First-principles data

| Formula | Symmetry | Functional | Result |
|---|---|---|---|
| LuMoO4 | C2/c, No. 15 | r2SCAN+U | n-type DOS effective mass 1.3 m0; electron effective density of states (Nc) at room temperature 3.8e+19 per cm³; energy separation to the next conduction band of the same spin 0.59 eV; effective mass of holes 7.8 m0; hole density-of-states effective mass 11 m0; effective density of states in the valence band at room temperature 9e+20 per cm³ |
| beta-chromium(II) diphosphate | - | r2SCAN+U | n-type DOS effective mass 3.9 m0; electron effective density of states (Nc) at room temperature 2e+20 per cm³; energy separation to the next conduction band of the same spin 0.00 eV; effective mass of holes 3.9 m0; hole density-of-states effective mass 5.3 m0; effective density of states in the valence band at room temperature 3.1e+20 per cm³ |
| C40H28CuN2O6 | P-1, No. 2 | r2SCAN+rVV10 | n-type DOS effective mass 12 m0; electron effective density of states (Nc) at room temperature 1e+21 per cm³; energy separation to the next conduction band of the same spin 0.06 eV; exchange splitting between the conduction band minima of the two spin channels 0.07 eV; hole density-of-states effective mass 8.0 m0; effective density of states in the valence band at room temperature 5.7e+20 per cm³ |
| Rb2CuI2Cl2 | Cmce | r2SCAN+rVV10 | n-type DOS effective mass 13 m0; electron effective density of states (Nc) at room temperature 1.2e+21 per cm³; energy separation to the next conduction band of the same spin 0.00 eV; effective mass of holes 4.1 m0; hole density-of-states effective mass 7.2 m0; effective density of states in the valence band at room temperature 4.8e+20 per cm³ |
| AgPuF6 | P-31c, No. 163 | r2SCAN | n-type DOS effective mass 37 m0; electron effective density of states (Nc) at room temperature 5.6e+21 per cm³; energy separation to the next conduction band of the same spin 0.00 eV; exchange splitting between the conduction band minima of the two spin channels 0.42 eV; effective mass of holes 11 m0; hole density-of-states effective mass 7.4 m0 |
| C10H7Br3N2O | P-1, No. 2 | r2SCAN+rVV10 | n-type DOS effective mass 7.4 m0; electron effective density of states (Nc) at room temperature 5e+20 per cm³; energy separation to the next conduction band 0.03 eV; effective mass of holes 9.2 m0; hole density-of-states effective mass 8.6 m0; effective density of states in the valence band at room temperature 6.4e+20 per cm³ |
| Ca2CuScO3Se | P4/nmm, No. 129 | r2SCAN | n-type DOS effective mass 0.36 m0; electron effective density of states (Nc) at room temperature 5.4e+18 per cm³; energy separation to the next conduction band 0.50 eV; effective mass of holes 1.3 m0; hole density-of-states effective mass 3.8 m0; effective density of states in the valence band at room temperature 1.8e+20 per cm³ |
| ordered Cs0.5Rb0.5Br | P4/mmm, No. 123 | r2SCAN+rVV10 | n-type DOS effective mass 0.32 m0; electron effective density of states (Nc) at room temperature 4.5e+18 per cm³; energy separation to the next conduction band 0.31 eV; effective mass of holes 1.7 m0; hole density-of-states effective mass 5.1 m0; effective density of states in the valence band at room temperature 2.9e+20 per cm³ |
| C21H15NO3 | P-1, No. 2 | r2SCAN+rVV10 | n-type DOS effective mass 12 m0; electron effective density of states (Nc) at room temperature 1e+21 per cm³; energy separation to the next conduction band 0.11 eV; effective mass of holes 7.2 m0; hole density-of-states effective mass 5.2 m0; effective density of states in the valence band at room temperature 3e+20 per cm³ |
| Ba8As3PCl4 | R-3m, No. 166 | r2SCAN+rVV10 | n-type DOS effective mass 1.1 m0; electron effective density of states (Nc) at room temperature 2.7e+19 per cm³; energy separation to the next conduction band 0.00 eV; effective mass of holes 3.5 m0; hole density-of-states effective mass 9.6 m0; effective density of states in the valence band at room temperature 7.4e+20 per cm³ |
| Ca2HfH8 | Imm2 | r2SCAN | n-type DOS effective mass 1.5 m0; electron effective density of states (Nc) at room temperature 4.7e+19 per cm³; energy separation to the next conduction band 1.24 eV; effective mass of holes 0.99 m0; hole density-of-states effective mass 3.8 m0; effective density of states in the valence band at room temperature 1.8e+20 per cm³ |
| NaNdSeS | R3m | r2SCAN+rVV10 | n-type DOS effective mass 1.3 m0; electron effective density of states (Nc) at room temperature 3.6e+19 per cm³; energy separation to the next conduction band 2.47 eV; effective mass of holes 1.2 m0; hole density-of-states effective mass 2.1 m0; effective density of states in the valence band at room temperature 7.6e+19 per cm³ |
| Rb2Cu2NiF6 | C2/m, No. 12 | r2SCAN+U | n-type DOS effective mass 0.75 m0; electron effective density of states (Nc) at room temperature 1.6e+19 per cm³; energy separation to the next conduction band of the same spin 0.81 eV; effective mass of holes 5.7 m0; hole density-of-states effective mass 9.3 m0; effective density of states in the valence band at room temperature 7.2e+20 per cm³ |
| KBiMgBr6 | P312 | r2SCAN+rVV10 | n-type DOS effective mass 2.2 m0; electron effective density of states (Nc) at room temperature 8.1e+19 per cm³; energy separation to the next conduction band 0.18 eV; effective mass of holes 6.8 m0; hole density-of-states effective mass 11 m0; effective density of states in the valence band at room temperature 9.6e+20 per cm³ |
| chalcopyrite AgGaS2 | I-42d | r2SCAN | n-type DOS effective mass 0.18 m0; electron effective density of states (Nc) at room temperature 2e+18 per cm³; energy separation to the next conduction band 1.50 eV; effective mass of holes 1.0 m0; hole density-of-states effective mass 1.2 m0; effective density of states in the valence band at room temperature 3.3e+19 per cm³ |
| SrMgB12 | P4/mmm, No. 123 | r2SCAN | n-type DOS effective mass 0.45 m0; electron effective density of states (Nc) at room temperature 7.6e+18 per cm³; energy separation to the next conduction band 1.47 eV; effective mass of holes 0.32 m0; hole density-of-states effective mass 1.1 m0; effective density of states in the valence band at room temperature 2.7e+19 per cm³ |
| C9H16N2O6 | Cc, No. 9 | r2SCAN+rVV10 | n-type DOS effective mass 4.8 m0; electron effective density of states (Nc) at room temperature 2.7e+20 per cm³; energy separation to the next conduction band 0.00 eV; effective mass of holes 8.0 m0; hole density-of-states effective mass 10 m0; effective density of states in the valence band at room temperature 8.5e+20 per cm³ |
| RbCrP2S7 | C2 | r2SCAN | n-type DOS effective mass 7.5 m0; electron effective density of states (Nc) at room temperature 5.1e+20 per cm³; energy separation to the next conduction band of the same spin 0.04 eV; effective mass of holes 5.0 m0; hole density-of-states effective mass 4.4 m0; effective density of states in the valence band at room temperature 2.3e+20 per cm³ |
| Fr2PuO3 | Cmc21, No. 36 | r2SCAN+rVV10 | n-type DOS effective mass 20 m0; electron effective density of states (Nc) at room temperature 2.2e+21 per cm³; energy separation to the next conduction band of the same spin 0.19 eV; effective mass of holes 4.7 m0; hole density-of-states effective mass 11 m0; effective density of states in the valence band at room temperature 9.3e+20 per cm³ |
| Rb2BiNpTe4 | P2/m, No. 10 | r2SCAN+rVV10 | n-type DOS effective mass 0.54 m0; electron effective density of states (Nc) at room temperature 1e+19 per cm³; energy separation to the next conduction band of the same spin 0.00 eV; effective mass of holes 2.2 m0; hole density-of-states effective mass 2.3 m0; effective density of states in the valence band at room temperature 8.5e+19 per cm³ |
| Cs6Po2O | P-3m1, No. 164 | r2SCAN+rVV10 | n-type DOS effective mass 0.32 m0; electron effective density of states (Nc) at room temperature 4.5e+18 per cm³; energy separation to the next conduction band 1.00 eV; effective mass of holes 7.4 m0; hole density-of-states effective mass 9.4 m0; effective density of states in the valence band at room temperature 7.2e+20 per cm³ |
| PaI3Br | C2/m, No. 12 | r2SCAN+rVV10 | n-type DOS effective mass 12 m0; electron effective density of states (Nc) at room temperature 1e+21 per cm³; energy separation to the next conduction band of the same spin 0.00 eV; hole density-of-states effective mass 29 m0; effective density of states in the valence band at room temperature 3.9e+21 per cm³; splitting between the top valence band and the next same-spin band 0.00 eV |
| orthorhombic dysprosium orthoferrite | - | r2SCAN+U | n-type DOS effective mass 3.3 m0; electron effective density of states (Nc) at room temperature 1.5e+20 per cm³; energy separation to the next conduction band of the same spin 0.01 eV; effective mass of holes 2.8 m0; hole density-of-states effective mass 3.3 m0; effective density of states in the valence band at room temperature 1.5e+20 per cm³ |
| SrPb2HgF8 | Pmmm | r2SCAN | n-type DOS effective mass 0.91 m0; electron effective density of states (Nc) at room temperature 2.2e+19 per cm³; energy separation to the next conduction band 2.46 eV; effective mass of holes 3.6 m0; hole density-of-states effective mass 6.2 m0; effective density of states in the valence band at room temperature 3.9e+20 per cm³ |
| CaCuAs | P63/mmc | r2SCAN | n-type DOS effective mass 2.7 m0; electron effective density of states (Nc) at room temperature 1.1e+20 per cm³; energy separation to the next conduction band 0.01 eV; effective mass of holes 0.19 m0; hole density-of-states effective mass 0.37 m0; effective density of states in the valence band at room temperature 5.6e+18 per cm³ |
| Pb2NiTeO6 | Fm-3m | r2SCAN+U | n-type DOS effective mass 0.39 m0; electron effective density of states (Nc) at room temperature 6e+18 per cm³; energy separation to the next conduction band of the same spin 0.71 eV; effective mass of holes 1.6 m0; hole density-of-states effective mass 7.1 m0; effective density of states in the valence band at room temperature 4.7e+20 per cm³ |
| Hf2Pd2AlBi | I-42d, No. 122 | r2SCAN | n-type DOS effective mass 0.62 m0; electron effective density of states (Nc) at room temperature 1.2e+19 per cm³; energy separation to the next conduction band 0.68 eV; effective mass of holes 0.83 m0; hole density-of-states effective mass 2.9 m0; effective density of states in the valence band at room temperature 1.2e+20 per cm³ |
| RbMg2Cd2Sb3 | P-4m2, No. 115 | r2SCAN+rVV10 | n-type DOS effective mass 0.65 m0; electron effective density of states (Nc) at room temperature 1.3e+19 per cm³; energy separation to the next conduction band 0.44 eV; effective mass of holes 0.63 m0; hole density-of-states effective mass 1.5 m0; effective density of states in the valence band at room temperature 4.5e+19 per cm³ |
| SrCrF4 | I4/mcm, No. 140 | r2SCAN+U | n-type DOS effective mass 1.2 m0; electron effective density of states (Nc) at room temperature 3.3e+19 per cm³; energy separation to the next conduction band of the same spin 0.23 eV; exchange splitting between the conduction band minima of the two spin channels 0.05 eV; effective mass of holes 29 m0; hole density-of-states effective mass 17 m0 |
| Sillén-type BaBiO2Br | Cmcm | r2SCAN | n-type DOS effective mass 1.6 m0; electron effective density of states (Nc) at room temperature 5.3e+19 per cm³; energy separation to the next conduction band 0.40 eV; effective mass of holes 2.7 m0; hole density-of-states effective mass 5.7 m0; effective density of states in the valence band at room temperature 3.4e+20 per cm³ |
| CaLuAgS3 | C2/m | r2SCAN | n-type DOS effective mass 0.48 m0; electron effective density of states (Nc) at room temperature 8.3e+18 per cm³; energy separation to the next conduction band 0.82 eV; effective mass of holes 0.60 m0; hole density-of-states effective mass 1.1 m0; effective density of states in the valence band at room temperature 3e+19 per cm³ |
| BiCuIO6 | C2/c, No. 15 | r2SCAN | n-type DOS effective mass 9.3 m0; electron effective density of states (Nc) at room temperature 7.1e+20 per cm³; energy separation to the next conduction band of the same spin 0.61 eV; effective mass of holes 16 m0; hole density-of-states effective mass 10 m0; effective density of states in the valence band at room temperature 8.5e+20 per cm³ |